First-principles data

At the r2SCAN ΔSCF on r2SCAN+rVV10 geometries level, a surface Cu atom (bonded to H and 8 Cu, and to Si of the adsorbate; 0.1 Å above the adsorbate-free surface's top heavy atom; one of 4 alike) beside reacted Si2H6 (split into 2 × SiH3 (on Cu)) on bare Cu(100) (coverage 0.99 per nm²) (remark: its lab check passed, but had no case like this; other products may be lower) shows a Cu 2p3/2 core-level binding energy relative to EF (calibrated against one experimental peak) of 933.02 eV, a Cu 2p3/2 CLS relative to the substrate component of 0.22 eV, a Cu 2p3/2 XPS shift due to initial-state effects, measured from the substrate's own peak of 0.16 eV and a final-state component of the Cu 2p3/2 CLS (referenced to the substrate line) of 0.06 eV.
According to HSE06 ΔSCF on r2SCAN+rVV10 geometries, a surface Cu atom (bonded to O, and to O of the adsorbate; 0.6 Å below the adsorbate-free surface's top heavy atom) beside intact adsorbed acetic acid on bare Cu2O(111) (coverage 0.81 per nm²) (remark: its lab check passed, but had no case like this; another termination may be more stable; the surface is metastable, as it has a lower form; includes a rearrangement of the slab; its calibration, in a metal, may not carry over; less sure for a transition metal in a compound) has a BE(Cu 2p3/2) relative to E_vac of the surface prior to adsorption (single-line experimental calibration) of 937.75 eV.
According to r2SCAN ΔSCF on r2SCAN+rVV10 geometries, a Cu atom (in CuH3N2; bonded to N, and to O of the surface) of the adsorbed product of the step O-Cu(hfac)* + N2H4 → O-Cu(NHNH2)* + Hhfac (earlier: Cu(hfac)2 binds at O-H and loses hfac as Hhfac) on SiO2(101) (α-cristobalite, single SiOH: 4.9 nm⁻²) (surface coverage 0.61 nm⁻²) (remark: its lab check passed, but had no case like this; its calibration, in a metal, may not carry over; the product may have lower forms; less sure for a transition metal in a compound) has a BE(Cu 2p3/2) relative to E_vac of the surface prior to adsorption (single-line experimental calibration) of 939.16 eV.